With DFT-r2SCAN, we obtain for interstitial oxygen in amorphous indium zinc oxide (In:Zn = 1:1) (at a site where it rests at charge 0 as a peroxide ion, with O bonded to Zn at 2.16 Å, In at 2.18 Å, In at 2.30 Å, and O bonded to Zn at 2.16 Å, In at 2.16 Å, In at 2.39 Å, Fermi level at the conduction band minimum, against ½O2) (remark: a learned potential made the glass; not checked against measurements, and a related check on crystals missed; one site in one model) an energy required to form the defect in charge state 0 of 0.75 eV and an energy required to form the defect in charge state -2 of -0.41 eV.

Calculations on perovskite-phase BaTiO₃ with Hf occupying 1 of the Ti sites in 8 formula units (stress-free, space group R3m, pseudocubic axes a ≤ b ≤ c) with DFT-PBEsol (remark: not checked against measurements) yield a cell length a of 4.015 angstrom, a unit cell parameter b of 4.015 angstrom, a c-axis lattice constant of 4.015 angstrom, a volume per formula unit of 64.71 Å3, a mean metal–anion–metal bridging angle between octahedra of 172.8 deg and a maximum angular distortion of the unit cell from 90° of 0.1 deg.

Calculations on the gas-phase reaction Y(NMe2)3 → YH(NMe2)2 + MeN=CH2 with r2SCAN-D4//PBE0-D3(BJ) (remark: not checked against measurements) yield a reaction enthalpy ΔH_r at T = 298 K of 191.9 kJ mol⁻¹.

With PBE0-D3(BJ)//ωB97X-D3(BJ), we obtain for the gas-phase dissociative ionization e⁻ + In(tBu)3 → In(tBu)2 + tBu⁺ + 2 e⁻ (remark: not checked against measurements) an E_th (thermochemical, 0 K) of 8.63 eV.

Calculations on the decomposition of surface-bound ZnI₂ to surface-bound ZnI and iodine adatom on Mo(110) with RPBE//rev-vdW-DF2 (remark: a bond is so stretched that an adsorbate may be little more than its pieces; the barrier may be far too high, as the path may not begin at the reactant's lowest pose; the path may not begin at the reactant's pose; no saddle, as the path falls straight to the products) yield a barrier along the proposed path, relative to the adsorbed reactant of 0.32 eV.

With HSE06 ΔSCF on r2SCAN+rVV10 geometries, we obtain for a Hf atom (bonded to 4 Cl, and to 2 F of the surface) of intact adsorbed HfCl4 on F-covered AlN(0001) (3 F per 4 topmost Al) (coverage 1.00 per nm²) (remark: not checked against measurements; the slab has an unscreened polarization field; a bond of the surface opens; less sure for a transition metal in a compound) a Hf 4f7/2 core-level shift with respect to Hf bound to 4 Cl atoms in gaseous HfCl₄ of -0.24 eV.

Calculations on the gas-phase dissociative ionization e⁻ + La(iPr-fmd) → La⁺ + iPr-fmd + 2 e⁻ (iPr-fmd: N,N'-diisopropylformamidinato) with PBE0-D3(BJ)//ωB97X-D3(BJ) (remark: not checked against measurements; a ground state's spin is unsure; an atom's spin-orbit lowering may be too small) yield an E_th (thermochemical, 0 K) of 9.76 eV.

With ωB97M-V/C-PCM//B3LYP-D4, we obtain for the aqueous cleavage of the Si-Si bond of Si(SiH3)F2-SiH3 (a cluster model of silicon) by NH3 (3 further explicit waters, etchant at 1 mol/L, associative path) (remark: this method missed its lab check; in ωB97M-V/SMD it lies below a neighboring minimum, so is no barrier from that side) a ΔG(TS3, 2 H transfers) vs. separated reactants at 25 °C of 87.1 kJ mol⁻¹.

With r2SCAN-D4//ωB97X-D3(BJ), we obtain for the reaction SnH₃Cl(g) → SnH₂Cl(g) + H(g) (remark: not checked against measurements) a BDE at 0 K of 3.02 eV.

With DFT-r2SCAN, we obtain for Si on Ga's site next to interstitial H in wurtzite GaN [P63mc] (charge 0, Cs symmetry) a length of the defect's H-Si bond of 1.589 angstrom and a total magnetic moment (spin contribution) of 0 Bohr magnetons.

With DFT-r2SCAN, we obtain for an In atom (bonded to 5 O at 2.05 to 2.26 Å) in a-InZnO (In:Zn = 5:1) (defect-free, quenched sample 2) (remark: such values missed their lab check, which had only other elements; a learned potential made the glass) a ¹¹⁵In C_Q of -157 MHz and an EFG tensor asymmetry of 0.16.

Calculations on a Ga atom (bonded to 5 O; 2.54 Å from the defect) at interstitial H (charge +1; as a hydroxyl; nearest metals Ga at 2.5 Å, Ga at 2.5 Å, Zn at 2.6 Å, Zn at 2.9 Å and Ga at 3.1 Å) in amorphous Ga-Zn oxide (Ga:Zn = 5:1) with HSE06 on r2SCAN geometries (remark: such values missed their lab check; a learned potential made the glass) yield a ⁷¹Ga quadrupole coupling constant (C_Q) of 10.2 MHz.